Task: estimate the r²SCAN+rVV10 result for LaMg2Bi2 in P-3m1.
Answer: formation enthalpy -0.64 eV atom⁻¹

Q: What does DFT-r2SCAN give for Na2AgAs2 in C2/m?
A: The K_0 is 41 GPa.

Q: What does DFT-HSE06 give for fergusonite lutetium tantalate in C2/c?
A: The calculated band gap is 5.75 eV.

Q: What does r²SCAN, against HSE06's band edges give for H_i in CdBe2Se3 in Fdd2?
A: The defect donor level below the conduction band edge is 1.92 eV, the ionisation energy of the defect's deepest level with respect to the closer band edge is 1.42 eV, the acceptor CTL w.r.t. VBM is 1.42 eV and the E_f(H_i⁺, E_F = E_VBM) is 0.82 eV.